Task: estimate the HSE06-D3(BJ)//r2SCAN+rVV10 result for the reaction O-Co(C5H5)* + H2O → O-Co(OH)* + CpH (co-reactant's ligand exchange; following O-H* + CoCp2 → O-Co(C5H5)* + CpH; the grafted Co is bonded to one O and one OH of the surface) on α-cristobalite SiO2(101) with 4.9 single silanols per nm² (1.63 nm² cell) (remark: r2SCAN+rVV10 missed its lab check on barriers; a spin crossing wasn't calculated; its electronic state is in doubt; the reference surface isn't in its lowest form; the reference surface relaxed to a lower form).
Answer: activation energy with respect to the adsorbed reactant 0.86 eV and ΔE‡_overall, largest rise from any state to a subsequent one, desorption step included 1.39 eV